Relaxed structures from a DFT study of P on Si's site at the C core of the basal 90° Shockley partial in SiC (P63mc)

They can include metastable forms and reference structures, such as a clean host or a free molecule. Learned potentials proposed many of the starting structures, and made any amorphous part.

The defect in the dipole's cell (C448PSi447, charge +1), relaxed in r2SCAN:
896
Lattice="19.5304 -20.1947 -1.4829 17.7455 20.1947 1.5496 0 0 12.3107" pbc="T T T"
C 7.027 -2.982 -0.089
Si 5.337 -2.254 -0.106
C 19.104 -17.97 -0.037
Si 20.9 -17.345 -0.037
C 20.983 -15.451 -0.012
C 15.689 -15.424 -0.016
Si 17.462 -14.801 -0.01
Si 22.774 -14.826 -0.005
C 17.498 -12.907 0.012
C 22.814 -12.921 0.021
Si 15.735 -12.276 0.014
Si 21.04 -12.286 0.02
Si 26.388 -12.314 0.045
C 10.428 -10.414 0.025
C 15.734 -10.395 0.033
C 21.05 -10.391 0.04
Si 13.962 -9.779 0.033
Si 19.271 -9.76 0.041
Si 24.618 -9.748 0.049
C 8.647 -7.95 0.006
Si 10.417 -7.359 0.039
C 31.814 -5.318 0.027
Si 6.933 -4.858 -0.029
Si 28.179 -4.576 0.036
C 33.738 -2.812 -0.009
C 28.169 -2.602 0.001
Si 31.968 -2.151 -0.024
C 26.399 -10.398 0.051
C 13.938 -7.896 0.051
C 19.248 -7.863 0.061
C 24.614 -7.831 0.065
C 29.973 -7.826 0.051
Si 15.695 -7.258 0.061
Si 21.021 -7.231 0.067
Si 26.399 -7.178 0.066
C 10.408 -5.5 0.061
C 15.64 -5.372 0.085
C 20.965 -5.339 0.088
C 26.383 -5.257 0.081
Si 12.138 -4.82 0.089
Si 17.391 -4.727 0.091
Si 22.736 -4.693 0.096
C 12.081 -2.933 0.134
C 17.27 -2.834 0.113
C 22.618 -2.799 0.126
Si 15.477 -2.217 0.125
Si 20.792 -2.187 0.12
Si 26.225 -2.076 0.132
C 20.575 -0.304 0.14
Si 18.771 0.324 0.13
Si 10.329 -2.399 0.168
C 15.253 -0.333 0.152
Si 13.431 0.283 0.203
Si 24.048 0.369 0.196
C 25.842 -0.221 0.301
C 9.898 -0.576 0.45
C 8.313 -0.56 1.1
C 29.621 -0.195 1.302
C 4.445 -2.876 1.445
Si 7.89 -2.389 1.445
Si 2.716 -2.213 1.448
C 2.936 -0.318 1.408
Si 4.76 0.294 1.363
Si 31.412 0.385 1.424
C 4.939 2.183 1.427
Si 6.775 2.769 1.436
Si 18.244 -17.333 1.504
C 23.657 -15.472 1.529
C 18.328 -15.441 1.525
Si 14.832 -14.777 1.527
Si 20.109 -14.812 1.53
C 14.856 -12.893 1.549
Si 7.764 -7.354 1.54
C 7.779 -5.495 1.523
C 31 -2.76 1.529
Si 34.671 -2.186 1.524
Si 29.209 -2.052 1.499
C 34.882 -0.292 1.487
Si 36.684 0.333 1.498
C 31.587 2.275 1.497
Si 33.36 2.881 1.51
Si 28.167 3.02 1.525
C 6.821 4.675 1.491
C 28.179 4.869 1.541
Si 29.948 5.45 1.538
Si 10.43 10.438 1.543
C 15.801 12.309 1.53
C 21.101 12.284 1.534
Si 17.585 12.931 1.527
Si 22.87 12.885 1.536
Si 12.242 12.974 1.528
C 17.646 14.824 1.505
C 22.91 14.764 1.511
Si 14.1 15.485 1.502
Si 19.435 15.452 1.5
C 19.558 17.349 1.468
Si 17.812 17.996 1.469
C 20.15 -12.913 1.554
C 25.488 -12.946 1.576
Si 13.091 -12.272 1.551
Si 18.381 -12.283 1.555
Si 23.711 -12.294 1.566
C 13.086 -10.403 1.568
C 18.386 -10.393 1.575
C 23.724 -10.389 1.583
Si 11.312 -9.806 1.566
Si 16.612 -9.765 1.576
Si 21.941 -9.754 1.583
Si 27.291 -9.747 1.594
C 11.299 -7.94 1.577
C 16.585 -7.873 1.597
C 21.926 -7.85 1.602
C 27.296 -7.82 1.601
Si 13.053 -7.299 1.594
Si 18.35 -7.242 1.603
Si 23.706 -7.21 1.607
Si 29.08 -7.171 1.589
C 13.016 -5.422 1.62
C 18.291 -5.354 1.626
C 23.663 -5.311 1.628
C 29.093 -5.237 1.576
Si 9.538 -4.921 1.606
Si 14.752 -4.752 1.63
Si 20.052 -4.713 1.632
Si 30.925 -4.661 1.562
Si 25.444 -4.646 1.631
C 10.51 2.082 1.645
C 15.938 2.201 1.65
C 21.249 2.229 1.647
C 26.431 2.389 1.638
Si 12.305 2.772 1.647
Si 17.703 2.838 1.641
Si 22.988 2.876 1.646
C 12.237 4.672 1.604
C 17.615 4.726 1.612
C 22.922 4.761 1.611
Si 8.627 5.286 1.559
Si 14.022 5.333 1.604
Si 19.381 5.365 1.608
Si 24.664 5.43 1.596
C 8.636 7.217 1.554
C 13.992 7.239 1.579
C 19.34 7.258 1.584
C 24.643 7.301 1.578
C 29.954 7.321 1.559
Si 12.205 7.865 1.569
Si 17.56 7.88 1.579
Si 22.869 7.893 1.58
Si 28.18 7.92 1.563
C 12.207 9.777 1.55
C 17.552 9.771 1.557
C 22.857 9.767 1.563
Si 15.777 10.407 1.551
Si 21.089 10.396 1.556
Si 26.397 10.378 1.566
C 9.556 -3.089 1.661
C 14.648 -2.858 1.662
C 19.93 -2.821 1.655
C 25.35 -2.746 1.668
Si 12.87 -2.257 1.688
Si 18.123 -2.201 1.656
Si 23.486 -2.157 1.669
C 17.918 -0.316 1.67
C 23.218 -0.279 1.721
Si 16.108 0.31 1.683
Si 21.419 0.338 1.683
C 12.576 -0.377 1.764
Si 10.707 0.188 1.893
Si 26.624 0.543 1.883
Si 7.49 0.212 2.75
Si 28.833 0.547 2.806
C 5.623 -0.359 2.873
C 19.104 -17.97 3.041
Si 20.9 -17.345 3.04
Si 6.932 -4.854 3.047
C 7.015 -2.979 2.995
Si 5.334 -2.252 2.974
C 32.238 -0.263 2.976
Si 2.074 0.322 2.957
Si 34.037 0.349 3.02
C 7.686 2.105 2.966
C 2.242 2.213 2.98
C 34.206 2.239 3.046
C 29.009 2.394 3.042
Si 4.054 2.827 2.974
Si 30.767 2.943 3.044
Si 5.929 5.333 3.032
C 14.978 14.84 3.044
C 20.291 14.808 3.044
Si 22.07 15.421 3.041
Si 16.779 15.465 3.04
C 16.898 17.363 3.013
C 20.983 -15.451 3.065
C 15.689 -15.424 3.062
Si 17.462 -14.801 3.068
Si 22.775 -14.826 3.072
C 17.498 -12.907 3.09
C 22.814 -12.921 3.099
Si 15.735 -12.276 3.091
Si 21.04 -12.286 3.097
Si 26.388 -12.314 3.122
C 10.428 -10.413 3.102
C 15.734 -10.395 3.111
C 21.05 -10.39 3.117
C 26.398 -10.397 3.129
Si 13.962 -9.779 3.111
Si 19.271 -9.76 3.118
Si 24.618 -9.748 3.127
C 8.647 -7.95 3.084
C 13.938 -7.898 3.13
C 19.247 -7.862 3.139
C 24.614 -7.831 3.142
C 29.973 -7.826 3.129
Si 10.418 -7.357 3.117
Si 15.695 -7.259 3.139
Si 21.021 -7.23 3.144
Si 26.399 -7.178 3.144
C 10.41 -5.505 3.142
C 31.814 -5.318 3.104
Si 28.179 -4.576 3.113
C 33.738 -2.812 3.069
C 28.169 -2.602 3.078
Si 31.968 -2.15 3.054
Si 9.543 2.695 3.136
C 9.529 4.625 3.117
C 14.936 4.71 3.149
C 25.546 4.832 3.136
C 30.812 4.817 3.072
Si 11.321 5.298 3.133
Si 16.711 5.354 3.145
Si 22.032 5.381 3.146
Si 27.301 5.465 3.091
C 11.311 7.219 3.11
C 16.672 7.252 3.121
C 21.997 7.268 3.122
C 27.295 7.328 3.1
Si 9.531 7.866 3.094
Si 14.886 7.873 3.115
Si 20.221 7.883 3.119
Si 25.52 7.911 3.113
C 9.537 9.787 3.083
C 14.883 9.772 3.093
C 20.208 9.767 3.099
C 25.511 9.774 3.106
Si 13.106 10.416 3.086
Si 18.439 10.403 3.092
Si 23.737 10.384 3.099
C 13.128 12.328 3.069
C 18.459 12.3 3.07
C 23.739 12.259 3.08
Si 14.921 12.944 3.065
Si 20.234 12.918 3.068
C 15.641 -5.373 3.164
C 20.965 -5.338 3.166
C 26.383 -5.257 3.158
Si 12.138 -4.819 3.164
Si 17.391 -4.727 3.169
Si 22.736 -4.693 3.173
C 12.081 -2.933 3.212
C 17.274 -2.834 3.194
C 22.617 -2.799 3.203
Si 10.322 -2.406 3.239
Si 15.482 -2.217 3.204
Si 20.791 -2.187 3.198
Si 26.225 -2.076 3.21
C 15.254 -0.333 3.231
C 20.575 -0.304 3.217
Si 18.771 0.323 3.208
C 13.245 2.171 3.198
C 18.605 2.215 3.184
C 23.867 2.26 3.191
Si 15.021 2.82 3.184
Si 20.358 2.851 3.18
Si 25.571 2.969 3.175
C 20.276 4.737 3.151
Si 13.43 0.282 3.275
Si 24.048 0.369 3.274
C 25.842 -0.221 3.379
C 9.897 -0.575 3.529
C 8.312 -0.557 4.178
C 29.621 -0.195 4.38
Si 4.759 0.294 4.441
C 4.444 -2.875 4.527
Si 7.889 -2.386 4.521
Si 2.716 -2.213 4.528
C 2.935 -0.318 4.487
Si 31.412 0.385 4.501
C 4.939 2.183 4.505
Si 6.776 2.771 4.513
C 19.561 17.35 4.546
Si 17.813 17.996 4.546
C 18.01 19.891 4.519
Si 18.244 -17.333 4.582
C 23.657 -15.471 4.607
C 18.328 -15.441 4.603
Si 14.832 -14.777 4.605
Si 20.109 -14.812 4.608
C 14.856 -12.893 4.627
C 20.15 -12.913 4.632
Si 13.091 -12.272 4.629
Si 18.381 -12.283 4.633
Si 23.711 -12.294 4.644
C 13.086 -10.403 4.646
Si 11.312 -9.806 4.645
Si 7.765 -7.352 4.616
C 7.779 -5.493 4.601
Si 30.925 -4.66 4.64
C 31 -2.76 4.606
Si 34.671 -2.186 4.601
Si 29.209 -2.052 4.577
C 34.882 -0.292 4.564
Si 36.685 0.333 4.576
C 31.587 2.275 4.575
Si 33.36 2.881 4.588
Si 28.167 3.02 4.603
C 6.82 4.676 4.57
C 28.179 4.869 4.618
Si 8.626 5.288 4.637
Si 29.948 5.45 4.616
C 8.636 7.218 4.632
C 29.954 7.322 4.636
Si 12.205 7.865 4.647
Si 28.18 7.921 4.64
C 12.207 9.777 4.628
C 17.552 9.771 4.635
C 22.857 9.767 4.641
Si 10.43 10.438 4.621
Si 15.777 10.407 4.628
Si 21.089 10.396 4.634
Si 26.397 10.379 4.644
C 15.801 12.309 4.607
C 21.101 12.284 4.612
Si 17.585 12.931 4.605
Si 22.87 12.886 4.613
Si 12.242 12.974 4.605
C 17.647 14.825 4.582
C 22.909 14.764 4.589
Si 14.1 15.485 4.58
Si 19.436 15.452 4.578
C 25.487 -12.946 4.654
C 18.386 -10.393 4.653
C 23.724 -10.389 4.661
Si 16.612 -9.765 4.654
Si 21.941 -9.754 4.661
Si 27.291 -9.747 4.671
C 11.299 -7.94 4.657
C 16.585 -7.873 4.675
C 21.926 -7.85 4.68
C 27.296 -7.82 4.679
Si 13.053 -7.298 4.671
Si 18.35 -7.242 4.681
Si 23.706 -7.21 4.685
Si 29.079 -7.171 4.667
C 13.016 -5.422 4.699
C 18.291 -5.354 4.704
C 23.663 -5.311 4.705
C 29.093 -5.237 4.654
Si 9.539 -4.918 4.682
Si 14.752 -4.752 4.708
Si 20.052 -4.713 4.71
Si 25.444 -4.646 4.708
C 14.648 -2.858 4.742
C 19.93 -2.821 4.735
C 25.35 -2.746 4.746
Si 18.123 -2.201 4.735
Si 23.486 -2.157 4.747
C 17.919 -0.316 4.748
C 10.51 2.084 4.725
C 15.938 2.202 4.728
C 21.249 2.229 4.724
C 26.431 2.389 4.716
Si 12.306 2.773 4.724
Si 17.703 2.838 4.718
Si 22.988 2.876 4.723
C 12.238 4.672 4.681
C 17.615 4.726 4.689
C 22.922 4.761 4.688
Si 14.022 5.333 4.681
Si 19.381 5.365 4.685
Si 24.664 5.43 4.674
C 13.993 7.239 4.656
C 19.34 7.258 4.661
C 24.643 7.302 4.656
Si 17.56 7.88 4.656
Si 22.869 7.893 4.657
C 9.556 -3.086 4.758
Si 12.87 -2.257 4.757
C 12.577 -0.376 4.841
C 23.218 -0.279 4.799
Si 16.109 0.31 4.76
Si 21.419 0.338 4.76
Si 10.709 0.191 4.962
Si 26.624 0.543 4.96
Si 7.49 0.212 5.823
Si 28.833 0.547 5.883
C 5.625 -0.36 5.952
Si 2.074 0.322 6.035
C 7.685 2.105 6.044
C 19.104 -17.97 6.118
Si 20.9 -17.345 6.118
C 20.983 -15.451 6.143
C 15.689 -15.424 6.14
Si 17.462 -14.802 6.145
Si 22.774 -14.826 6.15
Si 6.934 -4.853 6.123
C 7.024 -2.978 6.079
C 33.738 -2.812 6.146
Si 5.336 -2.252 6.054
Si 31.968 -2.151 6.131
C 32.239 -0.263 6.054
Si 34.037 0.349 6.098
C 2.241 2.213 6.058
C 34.206 2.239 6.124
C 29.009 2.394 6.12
Si 4.054 2.828 6.052
Si 30.767 2.943 6.121
C 30.812 4.817 6.149
Si 5.928 5.334 6.11
C 13.128 12.328 6.147
C 18.459 12.3 6.147
Si 14.921 12.944 6.143
Si 20.234 12.918 6.146
C 14.977 14.84 6.122
C 20.291 14.808 6.122
Si 22.07 15.422 6.119
Si 16.779 15.465 6.117
C 16.898 17.363 6.09
C 17.498 -12.907 6.168
C 22.814 -12.921 6.177
Si 15.735 -12.276 6.169
Si 21.04 -12.286 6.175
Si 26.388 -12.314 6.2
C 10.428 -10.414 6.18
C 15.734 -10.395 6.189
C 21.05 -10.391 6.195
C 26.398 -10.397 6.207
Si 13.962 -9.779 6.189
Si 19.271 -9.76 6.196
Si 24.618 -9.748 6.204
C 8.648 -7.948 6.162
C 13.938 -7.896 6.209
C 19.248 -7.863 6.216
C 24.614 -7.831 6.22
C 29.973 -7.826 6.207
Si 10.418 -7.356 6.196
Si 15.695 -7.258 6.217
Si 21.021 -7.231 6.222
Si 26.399 -7.178 6.221
C 10.409 -5.497 6.224
C 15.64 -5.372 6.244
C 20.965 -5.339 6.244
C 26.383 -5.257 6.236
C 31.814 -5.318 6.182
Si 12.139 -4.818 6.239
Si 17.391 -4.727 6.248
Si 28.179 -4.576 6.191
C 28.169 -2.603 6.156
Si 9.542 2.694 6.213
C 9.529 4.624 6.196
C 14.936 4.71 6.227
C 20.276 4.737 6.229
C 25.546 4.832 6.214
Si 11.321 5.298 6.21
Si 16.712 5.354 6.223
Si 22.032 5.381 6.223
Si 27.301 5.466 6.168
C 11.311 7.219 6.188
C 16.672 7.252 6.199
C 21.997 7.268 6.2
C 27.295 7.328 6.177
Si 9.531 7.866 6.172
Si 14.886 7.873 6.192
Si 20.221 7.883 6.197
Si 25.52 7.912 6.191
C 9.537 9.787 6.16
C 14.883 9.772 6.171
C 20.208 9.768 6.176
C 25.511 9.775 6.184
Si 13.105 10.417 6.164
Si 18.439 10.403 6.17
Si 23.737 10.385 6.177
C 23.74 12.26 6.157
Si 22.736 -4.693 6.251
C 12.081 -2.931 6.291
C 17.27 -2.834 6.275
C 22.618 -2.799 6.281
Si 10.329 -2.396 6.314
Si 15.477 -2.217 6.283
Si 20.792 -2.187 6.276
Si 26.225 -2.076 6.287
C 15.255 -0.333 6.309
C 20.575 -0.304 6.295
Si 13.435 0.285 6.348
Si 18.771 0.324 6.285
C 13.246 2.172 6.276
C 18.606 2.215 6.261
C 23.867 2.26 6.268
Si 15.023 2.821 6.261
Si 20.359 2.851 6.258
Si 25.571 2.969 6.253
Si 24.048 0.369 6.351
C 25.842 -0.22 6.456
C 9.899 -0.575 6.606
C 8.316 -0.553 7.255
C 29.621 -0.195 7.457
Si 4.759 0.295 7.518
C 4.439 -2.875 7.602
Si 7.879 -2.376 7.606
Si 2.712 -2.213 7.604
C 2.935 -0.318 7.565
C 34.882 -0.292 7.642
Si 31.412 0.385 7.579
C 4.938 2.184 7.583
Si 6.774 2.771 7.59
C 6.82 4.676 7.648
C 19.557 17.35 7.623
Si 17.812 17.996 7.623
C 18.01 19.892 7.597
Si 18.244 -17.333 7.66
C 23.656 -15.471 7.685
C 18.328 -15.441 7.681
Si 14.832 -14.777 7.682
Si 20.109 -14.812 7.686
C 14.856 -12.893 7.704
C 20.15 -12.913 7.709
C 25.487 -12.946 7.731
Si 13.091 -12.273 7.706
Si 18.382 -12.283 7.71
Si 23.711 -12.294 7.722
C 13.087 -10.404 7.724
C 18.386 -10.393 7.73
C 23.724 -10.389 7.738
Si 11.313 -9.809 7.721
Si 16.612 -9.765 7.732
Si 21.941 -9.754 7.738
Si 27.291 -9.747 7.749
C 11.301 -7.943 7.733
Si 7.767 -7.351 7.694
Si 13.053 -7.3 7.749
Si 29.08 -7.171 7.745
C 7.784 -5.486 7.679
C 29.093 -5.237 7.732
Si 30.925 -4.66 7.718
C 31 -2.76 7.684
Si 34.67 -2.186 7.679
Si 29.209 -2.052 7.654
Si 36.684 0.333 7.653
C 31.587 2.275 7.652
Si 33.36 2.881 7.665
Si 28.167 3.02 7.68
C 28.179 4.869 7.696
Si 8.626 5.288 7.715
Si 29.948 5.45 7.693
C 8.636 7.218 7.71
C 13.992 7.239 7.734
C 19.34 7.258 7.739
C 24.643 7.301 7.733
C 29.953 7.321 7.714
Si 12.205 7.865 7.725
Si 17.56 7.88 7.734
Si 22.869 7.894 7.735
Si 28.18 7.92 7.718
C 12.207 9.777 7.706
C 17.552 9.771 7.712
C 22.857 9.768 7.719
Si 10.43 10.438 7.699
Si 15.777 10.407 7.706
Si 21.089 10.396 7.712
Si 26.397 10.379 7.722
C 15.801 12.309 7.685
C 21.101 12.284 7.689
Si 17.585 12.931 7.682
Si 22.871 12.886 7.69
Si 12.242 12.974 7.683
C 17.646 14.824 7.66
C 22.911 14.765 7.667
Si 14.1 15.485 7.657
Si 19.435 15.452 7.655
C 16.586 -7.874 7.752
C 21.926 -7.851 7.757
C 27.296 -7.82 7.757
Si 18.351 -7.243 7.758
Si 23.706 -7.21 7.762
C 13.014 -5.416 7.779
C 18.292 -5.354 7.782
C 23.663 -5.311 7.783
Si 9.544 -4.925 7.768
Si 14.752 -4.753 7.788
Si 20.053 -4.714 7.787
Si 25.445 -4.646 7.786
C 14.636 -2.859 7.828
C 19.931 -2.821 7.812
C 25.35 -2.746 7.824
Si 12.865 -2.247 7.826
Si 18.125 -2.2 7.812
Si 23.486 -2.157 7.824
C 17.919 -0.316 7.826
Si 16.11 0.312 7.838
Si 21.419 0.338 7.838
C 10.51 2.077 7.806
C 15.939 2.203 7.806
C 21.249 2.229 7.802
C 26.431 2.389 7.794
Si 12.308 2.772 7.803
Si 17.704 2.839 7.796
Si 22.988 2.876 7.801
C 12.237 4.671 7.759
C 17.616 4.726 7.767
C 22.922 4.761 7.766
Si 14.022 5.333 7.759
Si 19.381 5.365 7.763
Si 24.664 5.43 7.752
C 9.579 -3.064 7.881
C 12.583 -0.374 7.917
C 23.218 -0.279 7.876
Si 10.728 0.189 8.026
Si 26.624 0.543 8.038
Si 7.491 0.214 8.898
C 5.627 -0.36 9.03
Si 28.833 0.547 8.961
C 7.006 -2.981 9.147
Si 5.325 -2.252 9.128
C 32.238 -0.263 9.132
Si 2.073 0.322 9.112
C 7.684 2.104 9.121
C 2.241 2.213 9.135
Si 4.053 2.828 9.13
C 19.104 -17.97 9.196
Si 20.9 -17.345 9.196
C 20.983 -15.451 9.221
C 15.689 -15.424 9.217
Si 17.462 -14.802 9.223
Si 22.774 -14.826 9.228
C 17.498 -12.907 9.245
Si 15.735 -12.276 9.247
C 8.647 -7.951 9.239
Si 6.928 -4.856 9.201
C 33.738 -2.812 9.224
C 28.169 -2.603 9.234
Si 31.968 -2.151 9.209
Si 34.036 0.349 9.176
C 34.206 2.239 9.202
C 29.009 2.394 9.197
Si 30.767 2.943 9.199
C 30.812 4.817 9.227
Si 5.928 5.334 9.188
Si 27.301 5.465 9.246
Si 9.531 7.866 9.249
C 9.537 9.787 9.238
C 14.883 9.771 9.249
Si 13.105 10.416 9.242
Si 18.439 10.403 9.248
C 13.128 12.328 9.225
C 18.459 12.299 9.225
C 23.741 12.263 9.235
Si 14.921 12.944 9.22
Si 20.234 12.918 9.223
C 14.977 14.84 9.2
C 20.29 14.808 9.199
Si 22.068 15.421 9.196
Si 16.779 15.465 9.195
C 16.898 17.363 9.168
C 22.813 -12.921 9.255
Si 21.04 -12.286 9.253
Si 26.388 -12.314 9.278
C 10.428 -10.414 9.257
C 15.734 -10.395 9.266
C 21.05 -10.391 9.273
C 26.399 -10.397 9.284
Si 13.962 -9.78 9.266
Si 19.271 -9.76 9.274
Si 24.618 -9.748 9.282
C 13.939 -7.897 9.285
C 19.248 -7.863 9.294
C 24.614 -7.831 9.298
C 29.973 -7.826 9.284
Si 10.419 -7.37 9.271
Si 15.696 -7.26 9.294
Si 21.021 -7.231 9.3
Si 26.399 -7.178 9.299
C 10.41 -5.514 9.297
C 15.641 -5.374 9.32
C 20.965 -5.339 9.322
C 26.383 -5.257 9.314
C 31.814 -5.318 9.26
Si 12.13 -4.835 9.319
Si 17.392 -4.727 9.325
Si 22.736 -4.693 9.329
Si 28.179 -4.576 9.269
C 17.272 -2.834 9.349
C 18.606 2.215 9.339
C 23.867 2.26 9.346
Si 9.54 2.695 9.29
Si 15.024 2.821 9.339
Si 20.359 2.851 9.336
Si 25.571 2.969 9.331
C 9.528 4.623 9.272
C 14.936 4.71 9.304
C 20.276 4.738 9.307
C 25.546 4.832 9.291
Si 11.32 5.297 9.288
Si 16.712 5.354 9.301
Si 22.032 5.381 9.301
C 11.311 7.218 9.266
C 16.672 7.252 9.276
C 21.997 7.268 9.278
C 27.295 7.328 9.255
Si 14.886 7.873 9.27
Si 20.221 7.883 9.274
Si 25.52 7.911 9.268
C 20.208 9.768 9.254
C 25.511 9.774 9.261
Si 23.738 10.386 9.254
C 12.022 -2.908 9.37
C 22.618 -2.799 9.359
P 10.315 -2.417 9.402
Si 15.482 -2.214 9.359
Si 20.792 -2.187 9.353
Si 26.225 -2.076 9.365
C 15.255 -0.332 9.387
C 20.575 -0.303 9.373
Si 13.435 0.285 9.431
Si 18.772 0.324 9.363
Si 24.048 0.369 9.429
C 13.247 2.17 9.354
C 25.842 -0.22 9.534
C 9.918 -0.631 9.678
C 8.33 -0.576 10.314
C 29.621 -0.195 10.535
C 2.935 -0.318 10.642
Si 4.759 0.295 10.597
Si 18.244 -17.333 10.738
C 4.44 -2.876 10.681
Si 7.871 -2.39 10.665
Si 2.713 -2.213 10.683
Si 29.209 -2.052 10.732
C 34.882 -0.292 10.72
Si 36.684 0.333 10.731
Si 31.412 0.385 10.657
C 4.938 2.183 10.661
C 31.587 2.274 10.73
Si 6.774 2.77 10.669
Si 33.36 2.881 10.743
C 6.82 4.675 10.725
C 17.646 14.824 10.738
C 22.908 14.763 10.744
Si 14.1 15.485 10.735
Si 19.434 15.452 10.733
C 19.558 17.35 10.701
Si 17.811 17.996 10.702
C 18.01 19.892 10.674
C 23.657 -15.471 10.762
C 18.328 -15.441 10.758
Si 14.832 -14.777 10.76
Si 20.109 -14.812 10.763
C 14.856 -12.893 10.782
C 20.15 -12.913 10.787
C 25.487 -12.946 10.809
Si 13.091 -12.273 10.784
Si 18.382 -12.283 10.788
Si 23.711 -12.294 10.799
C 13.087 -10.404 10.801
C 18.386 -10.393 10.808
C 23.724 -10.389 10.816
Si 11.313 -9.809 10.8
Si 16.612 -9.765 10.809
Si 21.941 -9.754 10.816
Si 27.291 -9.747 10.827
C 11.3 -7.943 10.811
C 16.586 -7.874 10.83
C 21.926 -7.851 10.835
C 27.296 -7.82 10.834
Si 7.765 -7.355 10.772
Si 13.053 -7.3 10.825
Si 18.351 -7.243 10.836
Si 23.706 -7.21 10.84
Si 29.08 -7.171 10.822
C 7.779 -5.492 10.754
C 29.093 -5.237 10.809
Si 9.54 -4.938 10.83
Si 30.925 -4.66 10.796
C 9.573 -3.079 10.847
C 31 -2.76 10.762
Si 34.67 -2.186 10.757
Si 28.167 3.019 10.758
C 12.235 4.667 10.837
C 17.615 4.726 10.845
C 22.922 4.761 10.844
C 28.179 4.869 10.774
Si 8.626 5.287 10.793
Si 14.021 5.331 10.837
Si 19.381 5.365 10.841
Si 24.664 5.43 10.829
Si 29.948 5.45 10.771
C 8.636 7.217 10.787
C 13.992 7.237 10.812
C 19.34 7.258 10.817
C 24.643 7.302 10.811
C 29.954 7.321 10.792
Si 12.205 7.865 10.802
Si 17.56 7.88 10.812
Si 22.869 7.894 10.812
Si 28.18 7.92 10.796
C 12.207 9.777 10.783
C 17.552 9.771 10.79
C 22.857 9.768 10.796
Si 10.43 10.438 10.776
Si 15.777 10.407 10.784
Si 21.089 10.396 10.789
Si 26.396 10.377 10.799
C 15.801 12.309 10.763
C 21.1 12.284 10.767
Si 17.585 12.931 10.76
Si 22.87 12.885 10.768
Si 12.242 12.974 10.761
C 13.013 -5.416 10.851
C 18.292 -5.354 10.859
C 23.663 -5.311 10.861
Si 14.752 -4.753 10.861
Si 20.053 -4.714 10.865
Si 25.445 -4.646 10.864
C 14.637 -2.858 10.887
C 19.931 -2.821 10.889
C 25.35 -2.746 10.901
Si 12.867 -2.246 10.931
Si 18.125 -2.2 10.889
Si 23.486 -2.157 10.902
C 17.919 -0.316 10.903
Si 16.11 0.312 10.917
Si 21.419 0.338 10.916
C 10.505 2.065 10.87
C 15.939 2.202 10.884
C 21.249 2.229 10.88
C 26.431 2.389 10.871
Si 12.305 2.767 10.878
Si 17.704 2.839 10.874
Si 22.988 2.876 10.879
C 12.576 -0.375 10.998
C 23.218 -0.279 10.954
Si 10.713 0.178 11.132
Si 26.624 0.543 11.116
Si 7.494 0.209 11.985
Si 28.833 0.547 12.039
C 5.628 -0.362 12.103
C 32.238 -0.263 12.209
Si 2.074 0.322 12.19
C 7.686 2.101 12.196
C 2.241 2.213 12.213
Si 4.053 2.828 12.208
C 16.898 17.363 12.246
Si 34.037 0.349 12.253
C 34.206 2.239 12.28
C 29.009 2.394 12.275
Si 30.767 2.942 12.277
C 9.529 4.62 12.348
C 30.812 4.817 12.305
Si 5.928 5.334 12.266
Si 27.301 5.465 12.324
C 11.311 7.218 12.343
C 27.295 7.328 12.333
Si 9.531 7.866 12.327
Si 14.886 7.873 12.348
Si 25.52 7.911 12.346
C 9.537 9.787 12.316
C 14.883 9.771 12.326
C 20.208 9.767 12.332
C 25.511 9.774 12.339
Si 13.106 10.416 12.32
Si 18.439 10.403 12.325
Si 23.737 10.384 12.332
C 13.128 12.328 12.302
C 18.459 12.299 12.303
C 23.739 12.261 12.312
Si 14.921 12.944 12.298
Si 20.234 12.917 12.301
C 14.977 14.84 12.277
C 20.29 14.808 12.277
Si 22.068 15.421 12.274
Si 16.779 15.465 12.273
C 13.244 2.17 12.431
C 18.606 2.215 12.417
C 23.867 2.26 12.424
Si 9.543 2.689 12.368
Si 15.022 2.821 12.417
Si 20.359 2.851 12.414
Si 25.571 2.969 12.408
C 14.936 4.71 12.382
C 20.276 4.737 12.384
C 25.546 4.832 12.369
Si 11.321 5.296 12.366
Si 16.711 5.354 12.378
Si 22.032 5.381 12.379
C 16.672 7.252 12.354
C 21.997 7.268 12.355
Si 20.221 7.883 12.352
C 18.01 19.891 13.752
